Simulation summary

| Formula | Symmetry | Functional | DOS within ~0.2 eV of EF [states/eV per atom] | Average band velocity magnitude at EF [10⁵ m/s] |
|---|---|---|---|---|
| AgCu | P4/mmm | WC | 0.287 | 9.976 |